According to DFT-PBEsol, Fᵢ⁰ in ReO3-type AlF₃ (32-atom cell, F-rich) has a formation energy E_f of 1.62 eV. According to DFT-PBEsol, the MgO₂Zn(112̄0) surface (space group #166) (6.0 Å film) has a mean distance to the closest neighbouring atom of 2.001 Å, a slab thickness between the outermost nuclei of 4.438 Å and a minimum atomic pair distance r_min of 1.985 Å.